Computed values

crystal & case & theory & remark & thermodynamic transition level ε(+2/+1) relative to the valence band maximum of amorphous In3GaZn2O8 [eV] \\
\hline
V_O–H complex near the a-HfO2/a-In3GaZn2O8 interface & depth in a-In3GaZn2O8 = 0.5 Å, relative to interface 1 & r2SCAN & one site in one model; a metastable level in HSE06; the passivant doesn't stay bonded at the defect; the same calculation in HSE06 missed its lab check & 0.20 \\